r2SCAN+rVV10 predicts that TiF4 adsorbed on bare Ir(111) (coverage 0.98 per nm², intact) has a shortest bond from adsorbate Ti to surface Ir of 2.48 Å, a shortest bond from adsorbate F to surface Ir of 2.12 Å and a largest change in Ti-F bond length on adsorption of 0.225 Å.